[HSE06+D3] C6H8As2 (No. 14): mean bond length between the As site and its 2 nearest neighbours = 1.934 angstrom
[r²SCAN+D3(BJ)] C5H3Cl2HgI2As (No. 15): mean bond length between the As site and its 2 nearest neighbours = 1.842 angstrom
[r2SCAN meta-GGA] In2AlAsN4 (No. 6): mean bond length between the As site and its 2 nearest neighbours = 1.969 angstrom